First-principles data

With HSE06, on the structure from r2SCAN+rVV10, of the electrons alone, at long wavelengths, we obtain for rhombohedral copper gold sulfide CuAu3S2 in R-3m, no. 166 an optical birefringence from the HSE06 hybrid functional of 0.106 and a HSE06 refractive index of 2.486.
With HSE06, on the structure from r2SCAN+rVV10, of the electrons alone, at long wavelengths, we obtain for monoclinic cesium zinc gold chloride CsZnAuCl4 in C2, no. 5 an optical birefringence from the HSE06 hybrid functional of 0.101 and a HSE06 refractive index of 1.660.
With HSE06, on the structure from r2SCAN+rVV10, of the electrons alone, at long wavelengths, we obtain for SrPo in Fm-3m an optical birefringence from the HSE06 hybrid functional of 0.000 and a HSE06 refractive index of 2.477.
Calculations on rhombohedral bismuth indium oxide BiInO3 in R3c, no. 161 with HSE06, on the structure from r2SCAN, of the electrons alone, at long wavelengths yield an optical birefringence from the HSE06 hybrid functional of 0.068 and a HSE06 refractive index of 2.240.
With HSE06, on the structure from r2SCAN, of the electrons alone, at long wavelengths, we obtain for HfO(ClO2)2 in C2/m an optical birefringence from the HSE06 hybrid functional of 0.156 and a HSE06 refractive index of 1.533.
With HSE06, on the structure from r2SCAN, of the electrons alone, at long wavelengths, we obtain for orthorhombic NaLaSiO4 in Pnma, no. 62 an optical birefringence from the HSE06 hybrid functional of 0.053 and a HSE06 refractive index of 1.685. Experiment gives NaLaSiO4 (phase not stated) a refractive index of 1.84 (at 589 nm, least principal value).
With HSE06, on the structure from r2SCAN, of the electrons alone, at long wavelengths, we obtain for BeSiAs2 in P-4m2 an optical birefringence from the HSE06 hybrid functional of 0.011 and a HSE06 refractive index of 3.079.
Calculations on Aurivillius-phase SrBi2Ta2O9 in Cmc21, no. 36 with HSE06, on the structure from r2SCAN, of the electrons alone, at long wavelengths yield an optical birefringence from the HSE06 hybrid functional of 0.035 and a HSE06 refractive index of 2.207. Measurements on SrBi2Ta2O9 (Cmc21) find a refractive index of 2.25 (film, at 1064 nm).